{"formula": "CaSeO3", "sg": "No. 11", "xc": "HSE06", "theoretical energy band gap [eV]": 4.8}
{"formula": "Mg2ZnBi2", "sg": "Ibam", "xc": "HSE06", "theoretical energy band gap [eV]": 0.0}
{"formula": "Cu2YbCa2O4Br2", "sg": "No. 139", "xc": "HSE06", "theoretical energy band gap [eV]": 0.0}
{"formula": "IrMnKO6", "sg": "No. 149", "xc": "HSE06", "theoretical energy band gap [eV]": 0.0}
{"formula": "YSe2Cl2", "sg": "No. 12", "xc": "HSE06", "theoretical energy band gap [eV]": 1.6}
{"formula": "GaBa3Sb3", "sg": "No. 64", "xc": "HSE06", "theoretical energy band gap [eV]": 0.7}
{"formula": "NaI·H2O", "sg": "No. 51", "xc": "HSE06", "theoretical energy band gap [eV]": 4.8}
{"formula": "YMgGaGe2", "sg": "P3m1", "xc": "HSE06", "theoretical energy band gap [eV]": 0.0}
{"formula": "CoK2SiO4", "sg": "No. 29", "xc": "HSE06", "theoretical energy band gap [eV]": 4.4}
{"formula": "Pu3SrTl2O12", "sg": "No. 12", "xc": "HSE06", "theoretical energy band gap [eV]": 2.5}
{"formula": "Li5NaCl6", "sg": "No. 12", "xc": "HSE06", "theoretical energy band gap [eV]": 7.5}
{"formula": "Pt2BaP2", "sg": "No. 139", "xc": "HSE06", "theoretical energy band gap [eV]": 0.0}
{"formula": "La2NTe", "sg": "No. 66", "xc": "HSE06", "theoretical energy band gap [eV]": 0.4}
{"formula": "Y2Ce5O13", "sg": "No. 160", "xc": "HSE06", "theoretical energy band gap [eV]": 2.7}
{"formula": "La6N4Te", "sg": "No. 63", "xc": "HSE06", "theoretical energy band gap [eV]": 0.0}
{"formula": "MgKCl3", "sg": "No. 127", "xc": "HSE06", "theoretical energy band gap [eV]": 6.0}
{"formula": "GdCmV2O8", "sg": "No. 119", "xc": "HSE06", "theoretical energy band gap [eV]": 4.1}
{"formula": "NaMg3C4O12", "sg": "No. 155", "xc": "HSE06", "theoretical energy band gap [eV]": 0.0}
{"formula": "UTeSe", "sg": "Pnma", "xc": "HSE06", "theoretical energy band gap [eV]": 0.2}
{"formula": "MoSnNaF6", "sg": "No. 163", "xc": "HSE06", "theoretical energy band gap [eV]": 3.8}
{"formula": "Cu10ZnFe4Sn5S20", "sg": "I-42m", "xc": "HSE06", "theoretical energy band gap [eV]": 1.4}
{"formula": "OsNiHgO6", "sg": "No. 149", "xc": "HSE06", "theoretical energy band gap [eV]": 0.8}
{"formula": "ZnH2SBr2", "sg": "No. 36", "xc": "HSE06", "theoretical energy band gap [eV]": 4.0}
{"formula": "Cs2BaNpO5", "sg": "Immm", "xc": "HSE06", "theoretical energy band gap [eV]": 4.0}
{"formula": "UAcCe2O8", "sg": "No. 47", "xc": "HSE06", "theoretical energy band gap [eV]": 2.1}
{"formula": "C4H16Cd2O15S", "sg": "No. 15", "xc": "r2SCAN+rVV10", "theoretical energy band gap [eV]": 5.2}
{"formula": "PbH2", "sg": "No. 129", "xc": "r2SCAN+rVV10", "theoretical energy band gap [eV]": 0.0}
{"formula": "Co2Mn3Fe(PO4)6", "sg": "P1", "xc": "HSE06", "theoretical energy band gap [eV]": 2.1}
{"formula": "Ag6TcCl12", "sg": "R-3", "xc": "HSE06", "theoretical energy band gap [eV]": 0.2}
{"formula": "CoCu2Se4", "sg": "No. 74", "xc": "r2SCAN", "theoretical energy band gap [eV]": 0.0}
{"formula": "PtCs2As2S6", "sg": "No. 147", "xc": "r2SCAN+rVV10", "theoretical energy band gap [eV]": 0.9}
{"formula": "BiRh7", "sg": "No. 225", "xc": "r2SCAN", "theoretical energy band gap [eV]": 0.0}